DFT results

crystal & space group & system & functional & result \\
\hline
ordered Hf$_{0.5}$Zr$_{0.5}$O$_{2}$ & P$\bar{4}$m2, No. 115 & -1.5% biaxial strain in the (100) plane & MACE-MPA-0 (machine-learned potential) & elastic strain energy 4.050 meV/atom; average of the two in-plane principal stresses (tension taken as positive) -3.852 GPa \\
Ge1 Sb2 Te4 & - & free-standing 2D crystal & PBEsol+SOC & E$_{vac}$ − E$_{CBM}$ 4.47 eV \\